Computed values

M'-yttrium tantalate, uniaxial [001] strain of -2%
functional: DFT-PBEsol
distance from Y to its farthest first-shell neighbor: 2.516 Å
average transverse strain: 0.660 %